According to r2SCAN+rVV10 shifted to the HSE06 gap, Au1 O1 in No. 12 has a calculated absorption onset relative to the band gap of 0.62 eV, a direct absorption onset at α = 10 μm⁻¹ of 1.36 eV and an ideal PCE at 0.5 μm absorber thickness (direct transitions only) of 14.0 %.
According to r2SCAN+rVV10 shifted to the HSE06 gap, Nb2 S3 Te1 in No. 6 has a calculated absorption onset relative to the band gap of 0.05 eV, a direct absorption onset at α = 10 μm⁻¹ of 0.63 eV, an α_dir(589 nm) of 11 per μm and an ideal PCE at 0.5 μm absorber thickness (direct transitions only) of 16.4 %.
At the r2SCAN+U shifted to the HSE06 gap level, Mg2MnSbO6 in P21/m shows a calculated absorption onset relative to the band gap of 0.54 eV, a direct absorption onset at α = 10 μm⁻¹ of 3.96 eV, an α_dir(589 nm) of 0.00 per μm and an ideal PCE at 0.5 μm absorber thickness (direct transitions only) of 3.4 %.
At the r2SCAN shifted to the HSE06 gap level, Ba3 Np1 O9 Ti2 in No. 164 shows a calculated absorption onset relative to the band gap of 0.02 eV, a direct absorption onset at α = 10 μm⁻¹ of 2.62 eV, an α_dir(589 nm) of 0.00 per μm and an ideal PCE at 0.5 μm absorber thickness (direct transitions only) of 12.4 %.